Relaxed structures from a DFT study of these cases:
- H2 adsorbed on hydroxylated monoclinic ZrO2(-111), with 4.5 bridging OH per nm², carrying the product of O-H* + Mo(MeCp)(CO)2(NO) → O-Mo(CO)2(NO)* + MeCpH
- the reaction Mo(CO)2(NO)* + H2 → MoH(CO)2(NO)* + H* (with that H on an atom that held the fragment) on hydroxylated monoclinic ZrO2(-111), with 4.5 bridging OH per nm², carrying the product of O-H* + Mo(MeCp)(CO)2(NO) → O-Mo(CO)2(NO)* + MeCpH
- the reaction Mo(CO)2(NO)* + H2 → Mo(CO)(NO)(H2)* + CO (with further changes of bonds, with the co-reactant's H-H bond parted) on hydroxylated monoclinic ZrO2(-111), with 4.5 bridging OH per nm², carrying the product of O-H* + Mo(MeCp)(CO)2(NO) → O-Mo(CO)2(NO)* + MeCpH

They can include metastable forms and reference structures, such as a clean host or a free molecule. Learned potentials proposed many of the starting structures, and made any amorphous part.

A slab (CH13MoNO80Zr36), relaxed in r2SCAN+rVV10 with the first 45 atoms held:
132
Lattice="11.9703 0 0 -4.9808 11.1149 0 0 0 30" pbc="T T F"
H 0.136 2.003 6.001
H 6.455 5.707 6.001
H 0.808 9.414 6
H 7.439 2.71 6.131
H 1.79 6.416 6.131
H -3.862 10.115 6.135
O -0.314 2.757 6.399
O 6.005 6.461 6.4
O 0.357 10.167 6.4
O 7.946 3.331 6.665
O 2.297 7.037 6.664
O -3.355 10.739 6.665
O 10.665 0.424 7.316
O 5.014 4.129 7.315
O -0.636 7.834 7.316
O 4.15 0.677 7.63
O 8.146 0.699 7.563
Zr 9.684 2.355 7.648
O -1.501 4.382 7.631
O 2.496 4.404 7.561
Zr 4.033 6.059 7.648
O -3.154 8.109 7.562
O 4.819 8.087 7.63
Zr -1.617 9.764 7.648
Zr 3.741 2.632 8.046
Zr -1.91 6.337 8.046
Zr 4.411 10.042 8.046
Zr 6.226 0.108 8.101
Zr 0.575 3.813 8.1
Zr 6.894 7.518 8.101
O 1.75 2.014 8.175
O 8.07 5.719 8.178
O 2.42 9.424 8.178
Zr 0.501 0.4 8.405
Zr 6.821 4.106 8.405
Zr 1.17 7.811 8.405
O 5.89 2.14 8.743
O 0.24 5.845 8.743
O 6.559 9.55 8.743
O -0.659 2.231 9.026
O 5.661 5.936 9.027
O 0.01 9.641 9.027
O 8.57 3.07 9.241
O 2.919 6.775 9.241
O -2.731 10.48 9.24
O 3.788 2.988 10
O -1.846 6.721 9.987
O 4.456 10.423 9.978
O 6.672 0.201 10.312
O 1.042 3.884 10.332
O 7.346 7.588 10.303
O 0.249 0.324 10.54
O 6.563 4.02 10.545
O 0.911 7.72 10.543
Zr 5.555 2.032 10.848
Zr 6.225 9.439 10.837
Zr -0.084 5.731 10.852
O -1.396 4.174 11.023
O 4.918 7.875 11.047
O 4.245 0.459 11.067
Zr 0.398 9.74 11.149
Zr -0.278 2.332 11.178
Zr 6.04 6.036 11.171
Zr 8.621 3.569 11.257
Zr 2.97 7.248 11.257
Zr -2.687 10.945 11.288
O 9.733 1.75 11.398
O 4.079 5.418 11.395
O -1.546 9.136 11.44
Zr 8.425 0.178 11.571
Zr 2.775 3.851 11.61
Zr -2.878 7.571 11.57
O 1.784 1.834 11.938
O 8.11 5.591 11.888
O 2.456 9.282 11.866
O 7.301 2.008 12.114
O 1.654 5.691 12.12
O -4.009 9.395 12.051
O -1.095 6.607 12.443
O 5.229 10.393 12.396
O 4.557 2.899 12.461
O -0.23 2.792 13.205
O 6.072 6.429 13.19
O 0.458 10.221 13.184
O 8.985 3.675 13.398
O 3.331 7.354 13.393
O -2.377 10.992 13.531
O 8.092 0.044 13.667
O 2.432 3.729 13.714
O -3.151 7.482 13.676
Zr 7.821 5.497 14.039
Zr 2.226 9.166 14.015
Zr 1.502 1.755 14.08
Zr 7.804 2.103 14.322
Zr 2.097 5.774 14.345
O 0.924 7.594 14.28
Zr 4.592 3.263 14.403
O 6.601 3.884 14.358
Zr -1.051 6.968 14.386
O 6.328 8.826 14.444
Zr -3.673 9.414 14.384
Zr 5.221 10.659 14.351
O 0.257 0.146 14.528
Zr -0.539 11.018 14.736
O 5.859 1.489 14.826
O 9.822 1.525 14.772
Zr -1.352 3.57 14.791
O 0.144 5.202 14.758
O 4.183 5.206 14.777
Zr 4.947 7.242 14.778
O -1.449 9.012 15.04
O 3.334 1.712 15.118
O -2.333 5.499 15.12
O 3.964 9.192 15.154
O 6.746 6.412 15.741
O 1.175 10.01 15.708
O 0.368 2.634 15.768
O 8.716 3.154 16.04
O 2.995 6.821 16.011
H 7.258 7.102 16.195
H 1.689 10.539 16.324
H 0.186 1.953 16.425
O -3.681 9.021 16.363
H 8.279 3.903 16.46
H 2.51 7.494 16.502
H -1.295 10.771 16.951
Mo -1.93 9.167 17.134
H -0.126 9.247 17.548
C -0.429 8.002 17.632
O 0.391 7.182 17.841
N -2.321 9.447 18.872
O -2.547 9.658 20.002
